γ-MoC (P6̄m2), (112̄0) surface plane, 10.2 Å film by PBE → mean nearest-neighbour distance 2.137 angstrom, film thickness measured between the outermost atomic centers 8.562 angstrom, closest atom–atom distance 2.032 angstrom
GeSiN₂O (Cm), (010) surface plane, 4.5 Å film by PET-OMat-S (machine-learned potential) → surface energy γ 1.96 J/m^2
ordered Hf₀.₅Zr₀.₅N (P6̄m2) by optB88-vdW (remark: doubtful: it includes the strain energy of another functional's geometry) → E_form -2.00 eV atom⁻¹
orthorhombic ScLaO₃, (001) surface plane, 8.5 Å film by r2SCAN+D3(BJ)-ATM → electron affinity χ 1.88 eV
Sr₂Cl₂BrI (R3m), (112̄0) surface plane, 7.2 Å film by PBE → mean nearest-neighbour distance 2.946 angstrom, film thickness measured between the outermost atomic centers 5.242 angstrom, closest atom–atom distance 2.771 angstrom
rhombohedral Sb (R3̄m), (0001) surface plane, 11.0 Å film by r²SCAN → E_vac − EF 4.37 eV; vs experimental value: Sb (rhombohedral, R-3m): work function 4.55 eV
4H-Ag, (0001) surface plane, 4.8 Å film by PBE → E_vac − EF 4.57 eV; vs experimental value: Ag (phase not stated): work function 4.64 eV (one particular crystal face)
GaAs (I4̄m2), tellurium substituting for arsenic, under -3% of biaxial strain in the (001) plane, 1 in 16 by PBE+D3 (remark: doubtful: it includes the strain energy of another functional's geometry) → substitution energy E_sub 1.10 eV